Computed values

crystal & space group & case & functional & remark & formation energy [eV] \\
\hline
InAlO3 & C2/m & neutral In-on-Al antisite, 30-atom cell, from the pure elements & DFT (PBE) & doubtful: it includes the strain energy of another functional's geometry & 4.37 \\